Cu3Zn3(AsO4)4 (space group P2_1/c)
functional: r2SCAN+U
number of 4p electrons per arsenic atom in filled states: 1.2
barycentre of the filled part of the As 4p band referenced to the valence band edge E_v: -5.08 eV
number of 2p electrons per oxygen atom in filled states: 5.1
barycentre of the filled part of the O 2p band referenced to the valence band edge E_v: -2.99 eV